Relaxed structures from a DFT study of Pd on Al's site in ScAl7N8 (Cm)

They can include metastable forms and reference structures, such as a clean host or a free molecule. Learned potentials proposed many of the starting structures, and made any amorphous part.

A periodic cell (Al55N64PdSc8, charge -2, atomic moments summing to 0.9 μB), relaxed in r2SCAN:
128
Lattice="-10.0372 -6.3218 -0.0035 10.0372 -6.3218 0.0035 0.0141 -6.3218 10.9645" pbc="T T T"
N -2.922 -9.489 0.009
Al 0.028 -9.496 0.033
N 1.954 -9.487 0.005
N -2.649 -6.327 0.017
Sc -0.134 -6.325 0
N 2.007 -6.321 0.007
Al 5.032 -6.32 0.04
N 6.993 -6.324 0.024
Sc -5.027 -3.233 0.003
N -2.931 -3.166 0.009
Al 0.027 -3.152 0.034
N 1.953 -3.158 0.008
Al -2.477 -11.053 0.947
Al 2.539 -7.894 0.934
Al 7.556 -7.92 0.949
Al 2.543 -4.751 0.935
Al 2.545 -11.07 0.967
N -0.59 -10.989 0.997
N -0.542 -8.039 1.026
Al -7.503 -7.9 0.972
Al -2.434 -7.928 0.957
N 4.428 -7.814 0.98
N 4.431 -4.824 0.979
Al -2.438 -4.724 0.957
N -0.545 -4.612 1.024
N -0.594 -1.66 0.997
N -5.701 -4.66 1.143
N -5.711 -8.006 1.184
Al -5.003 -11.066 2.74
Al 5.033 -7.899 2.744
N -3.085 -11.074 2.761
Al 0.013 -11.052 2.761
N 1.9 -11.057 2.788
N -8.144 -7.91 2.789
Al -4.98 -7.891 2.801
N -3.065 -7.887 2.774
Al 0.058 -7.931 2.763
N 1.961 -7.924 2.772
N 6.951 -7.894 2.764
Al -4.988 -4.76 2.775
N -3.069 -4.763 2.77
Al 0.056 -4.716 2.762
N 1.961 -4.72 2.772
Al 0.007 -1.595 2.763
Al -2.511 -9.481 3.647
N -0.631 -9.485 3.559
Al 7.521 -9.49 3.648
N -5.645 -6.322 3.593
Al 2.529 -6.322 3.646
N 4.409 -6.322 3.557
N -0.636 -3.163 3.557
Al -2.463 -12.645 3.663
N -0.551 -12.644 3.673
Al 2.507 -12.644 3.651
Al -7.442 -9.468 3.662
N -5.529 -9.491 3.711
Al 2.597 -9.499 3.663
N 4.509 -9.479 3.707
Al -2.424 -6.323 3.662
N -0.502 -6.323 3.673
N -2.961 -12.643 5.488
Al 0.032 -12.643 5.51
N 1.98 -12.642 5.51
Sc 5.03 -12.64 5.505
N -7.974 -9.475 5.485
Al -4.971 -9.466 5.515
N -3.017 -9.474 5.505
Sc 0.003 -9.479 5.484
N 2.067 -9.488 5.488
Al 5.064 -9.496 5.518
N 7.018 -9.493 5.507
N -2.935 -6.322 5.489
Al 0.051 -6.322 5.521
N 2.006 -6.321 5.509
Sc 4.997 -6.321 5.515
Sc -0.001 -3.165 5.482
Al -2.464 -14.212 6.426
Al 2.559 -14.235 6.434
Al -2.462 -11.076 6.428
Al 2.559 -11.05 6.435
Al 7.577 -11.079 6.441
Al -7.468 -11.035 6.434
N -5.595 -10.926 6.433
N 4.447 -8.034 6.446
Al -2.46 -7.886 6.439
Al 2.574 -7.928 6.44
N -0.58 -14.135 6.458
N -0.579 -11.151 6.46
N 4.44 -10.978 6.485
N -5.596 -7.984 6.481
N -0.58 -7.805 6.476
N -0.582 -4.838 6.475
N -3.059 -14.247 8.225
Al 0.043 -14.209 8.219
N 1.945 -14.214 8.237
Al -10.012 -11.078 8.232
N -8.125 -11.064 8.227
Al 0.043 -11.078 8.222
N 1.944 -11.071 8.238
N 6.956 -11.05 8.25
Al -4.98 -11.024 8.199
N -3.062 -11.041 8.228
Al -4.998 -7.92 8.249
N -3.081 -7.915 8.247
Al 0.028 -7.885 8.237
N 1.917 -7.897 8.233
Al 5.058 -7.923 8.224
Al 5.039 -11.041 8.252
N -5.62 -12.624 8.786
N -0.587 -12.644 8.972
N -5.657 -9.481 9.012
N 4.378 -9.482 9.015
N -0.633 -6.321 9.032
Al -2.434 -15.797 9.148
N -0.522 -15.802 9.143
Al 2.508 -15.811 9.127
Al -7.444 -12.638 9.104
Al -2.488 -12.646 9.118
Al 7.522 -12.644 9.138
N -0.523 -9.484 9.144
Al 2.509 -9.474 9.129
Al 2.557 -12.643 9.159
N 4.485 -12.642 9.154
Al -2.436 -9.49 9.15
Pd -4.88 -12.761 10.83
Sc -4.999 -15.726 10.961
N -7.948 -12.648 10.951
Sc 0.023 -6.325 10.962

A periodic cell (Al27N32PdSc4, atomic moments summing to 0.9 μB), relaxed in r2SCAN with forces of up to 0.19 eV/Å left:
64
Lattice="-5.0116 6.3218 5.4805 5.0116 6.3218 -5.4805 -5.0257 6.3218 -5.484" pbc="T T T"
Al 0.034 11.047 -8.198
N -0.613 9.47 -7.423
Al -2.494 9.47 -7.337
Al -2.425 12.639 -7.309
N -0.522 12.639 -7.305
Sc -0.011 9.395 -5.476
N 2.062 9.447 -5.487
Al -4.961 9.45 -5.478
N -3.012 9.463 -5.481
N -2.929 12.639 -5.487
Al -4.961 15.83 -5.477
N -3.011 15.816 -5.48
Sc -5.005 12.638 -5.417
N -5.604 10.913 -4.55
Al -2.437 11.061 -4.568
Al -2.435 14.217 -4.568
N -5.603 14.365 -4.55
Al -2.536 7.857 -4.518
Al 2.597 7.908 -4.535
N -5.558 7.989 -4.484
N -0.555 11.121 -4.542
N -5.557 17.29 -4.484
N -0.671 7.801 -4.332
Al -4.955 11.005 -2.814
N -3.048 11.035 -2.761
Al 0.055 11.065 -2.777
N -3.05 14.246 -2.762
Al -4.956 14.275 -2.813
N -3.082 4.729 -2.693
N 1.963 4.752 -2.727
Al -4.98 7.911 -2.716
N -3.084 7.906 -2.693
N 1.962 7.882 -2.726
Al 0.061 4.774 -2.643
Al 0.061 7.866 -2.648
N -5.563 12.638 -2.135
N -0.582 12.638 -2.021
N -0.604 6.32 -1.855
Al -7.505 9.486 -1.856
N -5.625 9.489 -1.944
Al -7.458 12.64 -1.883
Al -2.461 12.64 -1.906
N -0.508 3.139 -1.83
Al -2.425 3.152 -1.828
Al -2.492 6.318 -1.816
Al -2.428 9.484 -1.828
N -0.51 9.496 -1.827
Pd -5.027 12.638 -0.077
Al -4.962 6.317 0.013
N -3.016 6.319 0.029
N -2.95 9.509 -0.006
Sc -5.023 9.562 0.001
N -7.987 12.639 -0.045
N -2.775 12.639 -0.04
Sc -0.053 12.64 -0.048
Al -2.456 4.703 0.921
N -5.565 7.837 0.937
Al -2.455 7.933 0.922
Al -2.412 11.049 0.944
Al -7.55 11.1 0.962
N -5.682 11.159 1.149
N -3.06 4.734 2.73
Al -4.958 7.89 2.703
N -3.062 7.901 2.73

A periodic cell (Al27N32PdSc4, charge +3), relaxed in HSE06 with forces of up to 0.11 eV/Å left:
64
Lattice="-5.0116 6.3218 5.4805 5.0116 6.3218 -5.4805 -5.0257 6.3218 -5.484" pbc="T T T"
Al -0.004 11.077 -8.221
N -0.619 9.498 -7.406
Al -2.507 9.479 -7.328
Al -2.421 12.652 -7.292
N -0.521 12.653 -7.297
N 1.82 6.33 -5.473
Al -5.004 9.476 -5.47
N -3.038 9.486 -5.472
Sc 0.019 9.53 -5.496
N 2.063 9.487 -5.486
N -2.991 12.652 -5.492
Al -5.004 15.829 -5.47
N -3.038 15.818 -5.472
Al -2.468 11.101 -4.559
Al -2.468 14.203 -4.559
N -5.6 7.939 -4.54
Al 2.54 7.929 -4.54
Al -2.536 7.96 -4.499
N -5.608 10.964 -4.502
N -0.58 11.162 -4.507
N -5.608 14.34 -4.502
N -5.6 17.366 -4.54
N -0.61 7.816 -4.422
Al -4.926 10.963 -2.79
Al -4.927 14.342 -2.79
N -3.098 4.74 -2.727
N 1.98 4.761 -2.722
Al -5.015 7.905 -2.741
N -3.098 7.921 -2.726
N 1.981 7.9 -2.722
N -3.054 11.047 -2.739
Al 0.006 11.092 -2.739
N -3.055 14.258 -2.739
Al 0.121 4.769 -2.632
Al 0.121 7.892 -2.632
N -0.614 6.33 -1.958
N -5.552 12.652 -1.983
N -5.63 9.485 -1.926
Al -7.49 12.652 -1.945
Al -2.54 12.653 -1.867
N -0.643 12.653 -1.882
Al -2.436 3.176 -1.829
N -0.521 3.18 -1.839
Al -2.522 6.33 -1.845
Al -7.518 9.504 -1.847
Al -2.435 9.485 -1.829
N -0.52 9.481 -1.84
Al -4.962 6.33 0.02
N -3.005 6.331 0.012
Sc -0.035 6.33 0.009
Sc -4.993 9.453 -0.015
N -2.949 9.496 -0.006
Sc -9.88 12.652 -0.035
N -7.695 12.652 -0.029
Pd -5.319 12.652 -0.026
Al -2.469 4.732 0.938
Al -2.47 7.93 0.939
Al -2.472 11.053 0.941
N -5.592 7.821 0.973
Al -7.547 11.022 0.982
N -5.621 11.166 1.058
N -3.091 4.759 2.749
Al -5.006 7.892 2.741
N -3.091 7.901 2.749

A periodic cell (Al27N32PdSc4, charge +2, net moment 1 μB), relaxed in HSE06 with forces of up to 0.16 eV/Å left:
64
Lattice="-5.0116 6.3218 5.4805 5.0116 6.3218 -5.4805 -5.0257 6.3218 -5.484" pbc="T T T"
Al -0.016 11.072 -8.214
N -0.634 9.49 -7.408
Al -2.521 9.481 -7.328
Al -2.438 12.647 -7.282
N -0.536 12.647 -7.287
N 1.827 6.324 -5.484
Al -5.015 9.458 -5.469
N -3.047 9.473 -5.467
Sc -0.002 9.499 -5.49
N 2.044 9.47 -5.486
N -2.991 12.648 -5.476
Al -5.016 15.836 -5.47
N -3.048 15.821 -5.467
Sc -5.058 12.647 -5.441
Al -2.473 11.088 -4.552
Al -2.473 14.207 -4.552
N -5.608 7.924 -4.533
Al -2.513 7.947 -4.483
Al 2.526 7.907 -4.543
N -5.624 10.937 -4.516
N -0.588 11.146 -4.507
N -5.623 14.357 -4.516
N -5.608 17.37 -4.533
N -0.618 7.831 -4.378
Al -4.954 10.972 -2.796
Al -4.954 14.321 -2.795
N -3.114 4.738 -2.713
N 1.96 4.765 -2.718
Al -5.028 7.901 -2.734
N -3.114 7.912 -2.714
N 1.96 7.885 -2.718
N -3.071 11.042 -2.739
Al -0.006 11.084 -2.737
N -3.071 14.251 -2.739
Al 0.084 4.778 -2.631
Al 0.083 7.872 -2.631
N -5.565 12.646 -2.061
Al -7.477 12.647 -1.958
N -0.624 6.325 -1.893
N -5.646 9.482 -1.928
Al -2.547 12.647 -1.854
N -0.646 12.647 -1.882
Al -2.447 3.166 -1.826
N -0.531 3.171 -1.832
Al -2.521 6.325 -1.827
Al -7.534 9.491 -1.848
Al -2.449 9.482 -1.825
N -0.532 9.479 -1.833
Al -4.979 6.324 0.031
N -3.027 6.325 0.026
Sc -5.015 9.473 -0.01
N -2.969 9.502 -0.005
Sc -9.881 12.647 -0.035
N -7.689 12.646 -0.034
Pd -5.314 12.648 -0.05
Al -2.483 4.714 0.936
Al -2.483 7.936 0.936
Al -2.485 11.065 0.938
N -5.599 7.825 0.973
Al -7.524 11.023 0.998
N -5.629 11.141 1.102
N -3.105 4.748 2.75
Al -5.018 7.888 2.743
N -3.106 7.903 2.749

A periodic cell (Al27N32PdSc4, charge +1), relaxed in HSE06 with forces of up to 0.16 eV/Å left:
64
Lattice="-5.0116 6.3218 5.4805 5.0116 6.3218 -5.4805 -5.0257 6.3218 -5.484" pbc="T T T"
Al -0.021 11.071 -8.209
N -0.636 9.488 -7.411
Al -2.521 9.478 -7.331
Al -2.444 12.645 -7.282
N -0.542 12.648 -7.282
Al -5.011 9.438 -5.471
Sc -0.017 9.448 -5.479
N -3.04 9.459 -5.465
N 2.034 9.457 -5.483
N -2.978 12.645 -5.469
N -3.036 15.835 -5.461
Al -5.009 15.855 -5.469
Sc -5.049 12.647 -5.393
Al -2.465 11.076 -4.553
Al -2.466 14.214 -4.553
N -5.611 7.911 -4.528
Al -2.477 7.931 -4.471
Al 2.515 7.886 -4.544
N -5.626 10.905 -4.534
N -0.581 11.135 -4.518
N -5.625 14.388 -4.534
N -5.613 17.383 -4.529
N -0.61 7.82 -4.326
Al -4.964 10.982 -2.807
Al -4.964 14.312 -2.807
N -3.122 4.744 -2.704
N 1.953 4.765 -2.71
Al -5.03 7.901 -2.728
N -3.119 7.907 -2.705
N 1.956 7.885 -2.708
N -3.071 11.035 -2.749
Al -0.006 11.08 -2.745
N -3.071 14.258 -2.747
Al 0.063 4.784 -2.616
Al 0.065 7.865 -2.614
N -5.561 12.647 -2.151
Al -7.449 12.647 -1.981
N -5.647 9.484 -1.931
Al -2.552 12.646 -1.861
N -0.644 12.646 -1.897
Al -2.453 3.167 -1.821
N -0.536 3.158 -1.823
Al -2.515 6.325 -1.811
N -0.621 6.325 -1.834
Al -7.533 9.494 -1.848
Al -2.45 9.484 -1.823
N -0.534 9.492 -1.821
Pd -5.319 12.645 -0.12
N -7.689 12.65 -0.054
Al -4.979 6.325 0.032
N -3.03 6.325 0.037
Sc -5.025 9.524 0
N -2.975 9.514 -0.004
Sc -9.876 12.647 -0.045
N -3.171 12.648 -0.031
Al -2.482 4.702 0.931
Al -2.481 7.948 0.93
Al -2.498 11.086 0.934
N -5.593 7.838 0.963
Al -7.493 11.047 1.01
N -5.625 11.148 1.154
N -3.109 4.744 2.742
Al -5.018 7.891 2.736
N -3.109 7.906 2.74

A periodic cell (Al27N32PdSc4, net moment 1 μB), relaxed in HSE06 with forces of up to 0.14 eV/Å left:
64
Lattice="-5.0116 6.3218 5.4805 5.0116 6.3218 -5.4805 -5.0257 6.3218 -5.484" pbc="T T T"
Al -0.016 11.068 -8.207
N -0.64 9.487 -7.424
Al -2.519 9.475 -7.327
Al -2.448 12.644 -7.28
N -0.542 12.646 -7.277
Al -5.006 9.43 -5.46
Sc -0.007 9.448 -5.482
N -3.044 9.464 -5.466
N 2.052 9.456 -5.48
N -2.976 12.646 -5.463
N -3.045 15.825 -5.465
Al -5.006 15.86 -5.461
Sc -5.048 12.644 -5.396
N -5.609 7.905 -4.52
Al -2.445 7.94 -4.47
Al 2.512 7.878 -4.543
N -5.618 10.9 -4.538
Al -2.461 11.072 -4.547
N -0.58 11.143 -4.513
Al -2.46 14.218 -4.546
N -5.616 14.389 -4.539
N -5.607 17.386 -4.52
N -0.615 7.94 -4.307
Al -4.971 10.991 -2.8
Al -4.97 14.298 -2.8
N -3.118 4.74 -2.699
N 1.955 4.762 -2.702
Al -5.026 7.9 -2.728
N -3.117 7.905 -2.699
N 1.956 7.883 -2.702
N -3.067 11.034 -2.742
Al -0.004 11.077 -2.742
N -3.067 14.256 -2.741
Al 0.056 4.762 -2.627
Al 0.056 7.884 -2.629
N -5.565 12.645 -2.196
Al -7.428 12.645 -1.965
N -5.654 9.48 -1.944
N -0.635 12.645 -1.893
N -0.526 3.139 -1.795
Al -2.438 3.163 -1.818
Al -2.507 6.323 -1.815
N -0.614 6.324 -1.842
Al -7.533 9.493 -1.846
Al -2.44 9.483 -1.818
N -0.528 9.506 -1.796
Al -2.545 12.644 -1.845
Pd -5.279 12.644 -0.111
Al -4.973 6.322 0.036
N -3.019 6.324 0.04
Sc -5.019 9.52 -0.002
N -2.961 9.512 0.001
Sc -9.862 12.646 -0.037
N -7.679 12.643 -0.038
N -3.142 12.643 -0.022
Al -2.472 4.697 0.936
Al -2.47 7.95 0.936
Al -2.497 11.089 0.937
N -5.59 7.823 0.967
Al -7.454 11.026 1.012
N -5.624 11.027 1.175
N -3.107 4.746 2.744
Al -5.015 7.89 2.739
N -3.107 7.901 2.744

A periodic cell (Al27N32PdSc4, charge -1, net moment 2 μB), relaxed in HSE06 with forces of up to 0.13 eV/Å left:
64
Lattice="-5.0116 6.3218 5.4805 5.0116 6.3218 -5.4805 -5.0257 6.3218 -5.484" pbc="T T T"
Al 0.008 11.045 -8.183
N -0.642 9.47 -7.412
Al -2.52 9.475 -7.326
Al -2.455 12.641 -7.295
N -0.547 12.642 -7.289
Sc -0.014 9.405 -5.471
Al -4.983 9.451 -5.46
N -3.04 9.472 -5.472
N 2.056 9.455 -5.477
N -2.959 12.644 -5.469
Al -4.984 15.832 -5.464
N -3.042 15.813 -5.473
Sc -5.029 12.643 -5.41
Al -2.45 11.062 -4.555
Al -2.451 14.225 -4.554
Al -2.512 7.877 -4.505
Al 2.575 7.905 -4.527
N -5.57 7.983 -4.47
N -5.612 10.918 -4.542
N -0.57 11.129 -4.534
N -5.613 14.367 -4.542
N -5.568 17.299 -4.471
N -0.677 7.906 -4.335
Al -4.991 11.016 -2.788
N -3.072 11.036 -2.75
Al 0.021 11.067 -2.765
Al -4.99 14.268 -2.789
N -3.109 4.733 -2.682
Al 0.027 4.761 -2.668
N 1.94 4.756 -2.712
Al -5.003 7.917 -2.702
N -3.108 7.907 -2.68
Al 0.03 7.879 -2.67
N 1.943 7.884 -2.711
N -3.071 14.247 -2.748
N -5.61 12.642 -2.164
N -0.602 12.643 -1.995
N -5.656 9.491 -1.931
Al -7.475 12.641 -1.88
Al -2.493 12.641 -1.871
N -0.523 3.133 -1.798
Al -2.437 3.156 -1.82
Al -2.502 6.319 -1.814
N -0.612 6.321 -1.847
Al -7.534 9.49 -1.847
Al -2.439 9.486 -1.818
N -0.525 9.507 -1.801
Pd -5.023 12.642 -0.099
Al -4.979 6.321 0.026
N -3.027 6.321 0.037
N -2.958 9.506 0.005
Sc -5.028 9.556 0.008
N -7.989 12.642 -0.026
N -2.787 12.641 -0.007
Sc -0.065 12.641 -0.029
Al -2.465 4.703 0.937
N -5.582 7.834 0.947
Al -2.466 7.938 0.939
Al -7.522 11.085 0.975
Al -2.434 11.055 0.954
N -5.687 11.056 1.146
N -3.095 4.736 2.737
Al -4.989 7.896 2.716
N -3.093 7.906 2.741

A periodic cell (Al27N32PdSc4, charge -2, net moment 1 μB), relaxed in HSE06 with forces of up to 0.18 eV/Å left:
64
Lattice="-5.0116 6.3218 5.4805 5.0116 6.3218 -5.4805 -5.0257 6.3218 -5.484" pbc="T T T"
Al 0.003 11.032 -8.186
N -0.662 9.463 -7.423
Al -2.536 9.476 -7.341
Al -2.467 12.644 -7.322
N -0.56 12.642 -7.311
Al -2.535 15.808 -7.333
N 2.461 6.348 -5.504
Sc -0.014 9.391 -5.483
Al -4.985 9.48 -5.465
N -3.063 9.492 -5.498
N 2.07 9.471 -5.483
Sc -5.022 12.642 -5.453
N -2.955 12.644 -5.491
Al -5 15.809 -5.462
N -3.081 15.791 -5.494
Al -2.45 11.057 -4.571
N -0.572 11.134 -4.554
Al -2.454 14.233 -4.57
Al -2.525 7.87 -4.537
Al 2.606 7.938 -4.535
N -5.547 8.032 -4.462
N -5.611 10.954 -4.532
N -5.616 14.327 -4.529
N -5.554 17.269 -4.464
N -0.721 7.972 -4.354
Al -5.004 11.043 -2.754
N -3.071 11.038 -2.763
Al 0.028 11.064 -2.785
Al -5.012 14.232 -2.757
N -3.081 14.242 -2.758
N -3.126 4.729 -2.675
Al -0.011 4.754 -2.722
N 1.919 4.759 -2.748
Al -4.998 7.928 -2.709
N -3.113 7.908 -2.684
Al 0.003 7.894 -2.718
N 1.93 7.886 -2.735
N -5.637 12.631 -2.071
N -0.586 12.644 -2.05
N -0.624 6.321 -1.888
N -5.672 9.489 -1.942
Al -2.47 12.642 -1.896
N -0.531 3.133 -1.809
Al -2.443 3.155 -1.829
Al -2.514 6.32 -1.831
Al -2.435 9.483 -1.836
N -0.528 9.512 -1.801
Al -7.489 12.638 -1.831
Al -4.993 6.327 0.011
N -3.039 6.322 0.021
N -2.932 9.494 -0.008
Sc -5.018 9.595 -0.013
Pd -4.769 12.514 -0.042
N -8.087 12.647 -0.021
Sc -0.178 12.654 -0.039
Al -2.465 4.718 0.934
N -5.585 7.847 0.923
Al -2.468 7.925 0.931
Al -2.415 11.047 0.927
Al -7.589 11.088 0.945
N -5.791 11.001 1.122
N -3.094 4.733 2.73
Al -4.984 7.899 2.691
N -3.093 7.904 2.728

A periodic cell (Al27N32PdSc4, charge -3), relaxed in HSE06 with forces of up to 0.15 eV/Å left:
64
Lattice="-5.0116 6.3218 5.4805 5.0116 6.3218 -5.4805 -5.0257 6.3218 -5.484" pbc="T T T"
Al 0.011 11.031 -8.18
N -0.666 9.469 -7.422
Al -2.537 9.47 -7.334
Al -2.468 12.642 -7.312
N -0.56 12.643 -7.309
Al -2.538 15.814 -7.332
Sc 0.001 9.339 -5.49
Al -4.987 9.469 -5.462
N -3.067 9.477 -5.498
N 2.085 9.468 -5.478
N -2.952 12.642 -5.48
Al -4.988 15.817 -5.462
N -3.068 15.807 -5.495
N 2.519 6.322 -5.433
Sc -5.024 12.64 -5.42
Al -2.441 11.042 -4.576
N -0.566 11.118 -4.573
Al -2.439 14.242 -4.576
Al -2.531 7.857 -4.537
Al 2.6 7.922 -4.521
N -5.608 10.936 -4.535
N -5.606 14.348 -4.537
N -5.542 8.032 -4.449
N -5.542 17.255 -4.45
N -0.738 7.963 -4.347
N -3.066 11.024 -2.778
Al -0.002 11.062 -2.792
N -3.067 14.261 -2.778
N -3.117 4.735 -2.67
Al 0.002 4.762 -2.721
N 1.927 4.753 -2.72
Al -5 7.933 -2.7
N -3.116 7.904 -2.672
Al 0.002 7.879 -2.724
N 1.927 7.887 -2.72
Al -5.004 11.055 -2.742
Al -5.005 14.23 -2.745
N -5.731 12.644 -2.216
N -0.624 12.642 -2.053
N -0.616 6.322 -1.862
N -5.679 9.493 -1.942
N -0.527 3.134 -1.799
Al -2.431 3.157 -1.829
Al -2.504 6.32 -1.821
Al -2.431 9.483 -1.833
N -0.527 9.506 -1.799
Al -7.52 12.643 -1.845
Al -2.554 12.643 -1.835
Pd -4.695 12.623 -0.267
Al -4.987 6.32 0.01
N -3.031 6.321 0.032
N -2.923 9.495 -0.001
Sc -5.008 9.626 -0.012
N -8.108 12.642 -0.028
Sc -0.217 12.644 -0.031
Al -2.46 4.712 0.947
N -5.575 7.846 0.907
Al -2.458 7.93 0.945
Al -7.545 11.105 0.945
Al -2.414 11.043 0.958
N -5.754 10.995 1.14
N -3.126 4.726 2.731
Al -5.013 7.899 2.689
N -3.126 7.915 2.729

A periodic cell (Al27N32PdSc4, charge +3), relaxed in DD-RSH-CAM with forces of up to 0.25 eV/Å left:
64
Lattice="-5.0116 6.3218 5.4805 5.0116 6.3218 -5.4805 -5.0257 6.3218 -5.484" pbc="T T T"
Al -0.001 11.079 -8.226
N -0.624 9.505 -7.411
Al -2.511 9.48 -7.329
Al -2.422 12.652 -7.294
N -0.522 12.653 -7.299
Pd -0.293 6.33 -5.488
N 1.82 6.33 -5.468
Al -5.008 9.479 -5.468
N -3.041 9.488 -5.472
Sc 0.026 9.542 -5.506
N 2.07 9.493 -5.486
N -2.981 12.652 -5.491
Al -5.008 15.826 -5.468
N -3.042 15.816 -5.472
Al -2.465 11.102 -4.558
Al -2.466 14.203 -4.557
N -5.603 7.943 -4.539
Al 2.541 7.938 -4.535
Al -2.535 7.961 -4.504
N -5.607 10.966 -4.495
N -0.582 11.162 -4.503
N -5.608 14.338 -4.495
N -5.603 17.362 -4.539
N -0.609 7.832 -4.444
Al -4.928 10.951 -2.788
Al -4.929 14.354 -2.788
N -3.095 4.741 -2.731
N 1.972 4.761 -2.723
Al -5.011 7.903 -2.746
N -3.094 7.92 -2.73
N 1.972 7.9 -2.723
N -3.058 11.048 -2.737
Al 0.008 11.093 -2.741
N -3.059 14.258 -2.737
Al 0.111 4.776 -2.636
Al 0.112 7.884 -2.636
N -5.556 12.652 -1.964
N -0.609 6.33 -1.946
N -5.634 9.477 -1.931
Al -7.498 12.652 -1.932
Al -2.538 12.653 -1.87
N -0.643 12.653 -1.885
Al -2.432 3.178 -1.83
N -0.521 3.181 -1.843
Al -2.512 6.33 -1.845
Al -7.521 9.503 -1.848
Al -2.43 9.483 -1.831
N -0.519 9.48 -1.844
Al -4.968 6.33 0.024
N -3.01 6.331 0.011
Sc -0.024 6.33 0.015
Sc -4.985 9.441 -0.026
N -2.942 9.49 -0.007
Sc -9.891 12.652 -0.032
N -7.703 12.652 -0.022
Al -2.464 4.737 0.94
Al -2.464 7.925 0.941
Al -2.471 11.044 0.945
N -5.593 7.82 0.977
Al -7.546 11.021 0.976
N -5.621 11.15 1.037
Al -5.004 7.891 2.739
N -3.089 4.763 2.751
N -3.09 7.897 2.752

A periodic cell (Al27N32PdSc4, charge +2, net moment 1 μB), relaxed in DD-RSH-CAM:
64
Lattice="-5.0116 6.3218 5.4805 5.0116 6.3218 -5.4805 -5.0257 6.3218 -5.484" pbc="T T T"
Al -0.012 11.072 -8.22
N -0.637 9.495 -7.413
Al -2.524 9.474 -7.325
Al -2.438 12.647 -7.29
N -0.537 12.647 -7.291
N 1.825 6.325 -5.474
Al -5.019 9.46 -5.467
N -3.05 9.474 -5.464
Sc 0.005 9.506 -5.496
N 2.051 9.474 -5.481
N -2.982 12.646 -5.481
Al -5.018 15.833 -5.467
N -3.049 15.819 -5.464
Sc -5.05 12.647 -5.444
Al -2.475 11.09 -4.551
Al -2.475 14.203 -4.551
N -5.613 7.927 -4.533
Al -2.507 7.949 -4.488
Al 2.524 7.913 -4.532
N -5.622 10.94 -4.516
N -0.592 11.15 -4.504
N -5.623 14.354 -4.516
N -5.613 17.367 -4.533
N -0.613 7.847 -4.385
Al -4.954 10.963 -2.8
Al -4.954 14.331 -2.8
N -3.109 4.738 -2.719
N 1.956 4.757 -2.712
Al -5.023 7.9 -2.739
N -3.109 7.912 -2.719
N 1.956 7.893 -2.712
N -3.073 11.039 -2.737
Al -0.007 11.086 -2.739
N -3.073 14.255 -2.737
Al 0.079 4.776 -2.631
Al 0.079 7.874 -2.631
N -5.574 12.647 -2.078
N -0.623 6.325 -1.899
N -5.648 9.477 -1.933
Al -7.478 12.647 -1.948
Al -2.555 12.647 -1.858
N -0.653 12.647 -1.883
Al -2.446 3.169 -1.822
N -0.535 3.166 -1.832
Al -2.519 6.325 -1.828
Al -7.535 9.498 -1.844
Al -2.445 9.482 -1.823
N -0.534 9.484 -1.831
Al -4.984 6.325 0.032
N -3.031 6.325 0.023
Sc -5.006 9.466 -0.016
N -2.96 9.498 -0.001
Sc -9.884 12.647 -0.032
N -7.689 12.648 -0.028
Pd -5.296 12.646 -0.028
Al -2.477 4.72 0.938
Al -2.477 7.93 0.938
Al -2.488 11.059 0.948
N -5.604 7.823 0.977
Al -7.519 11.024 0.991
N -5.625 11.125 1.095
N -3.107 4.754 2.749
Al -5.018 7.886 2.742
N -3.107 7.896 2.749

A periodic cell (Al27N32PdSc4, charge +1), relaxed in DD-RSH-CAM:
64
Lattice="-5.0116 6.3218 5.4805 5.0116 6.3218 -5.4805 -5.0257 6.3218 -5.484" pbc="T T T"
Al -0.015 11.068 -8.213
N -0.635 9.487 -7.415
Al -2.52 9.474 -7.327
Al -2.443 12.647 -7.281
N -0.542 12.647 -7.287
Al -5.014 9.441 -5.467
N -3.04 9.459 -5.461
Sc -0.014 9.451 -5.48
N 2.036 9.461 -5.485
N -2.978 12.648 -5.469
N -3.041 15.835 -5.463
Al -5.015 15.853 -5.468
Sc -5.049 12.647 -5.402
Al -2.468 11.079 -4.553
Al -2.467 14.216 -4.553
N -5.616 7.913 -4.529
Al -2.478 7.929 -4.473
Al 2.511 7.894 -4.541
N -5.627 10.908 -4.537
N -0.586 11.137 -4.513
N -5.627 14.385 -4.537
N -5.615 17.381 -4.528
N -0.612 7.823 -4.325
Al -4.966 10.985 -2.812
Al -4.966 14.308 -2.812
N -3.115 4.742 -2.707
N 1.956 4.762 -2.704
Al -5.028 7.903 -2.733
N -3.116 7.908 -2.707
N 1.955 7.888 -2.704
N -3.071 11.036 -2.748
Al -0.004 11.083 -2.744
N -3.071 14.257 -2.749
Al 0.066 4.784 -2.615
Al 0.065 7.866 -2.615
N -5.563 12.647 -2.161
Al -7.441 12.647 -1.976
N -5.647 9.485 -1.935
Al -2.559 12.647 -1.859
N -0.649 12.647 -1.897
Al -2.45 3.163 -1.823
N -0.535 3.156 -1.822
Al -2.516 6.325 -1.813
N -0.623 6.325 -1.842
Al -7.531 9.498 -1.847
Al -2.451 9.486 -1.822
N -0.536 9.494 -1.823
Pd -5.312 12.648 -0.109
Al -4.985 6.324 0.032
N -3.034 6.325 0.034
Sc -5.028 9.52 0.001
N -2.977 9.511 -0.003
Sc -9.874 12.647 -0.043
N -7.684 12.645 -0.047
N -3.172 12.646 -0.021
Al -2.479 4.703 0.93
Al -2.48 7.947 0.93
Al -2.5 11.078 0.94
N -5.597 7.834 0.967
Al -7.488 11.041 1.008
N -5.622 11.15 1.155
N -3.106 4.748 2.741
Al -5.015 7.889 2.736
N -3.106 7.902 2.741
